## Si(001)-(2×1) surface terminated with hydrogen except at the reaction site, band of the B-Cl stretch of Cl bonded to B (mixed with the Si-B stretch of B bonded to two Cl and Si; one mode per cell) at the reacting site after the step BCl3(g) → BCl2* + Cl* (at the two atoms of one dimer (bare Si and bare Si)), lateral cell size 2.4 nm²
GGA-PBEsol results
remark: not checked against measurements; the product may have lower forms
IR intensity per cell from the dynamic dipole normal to the surface: 47 km/mol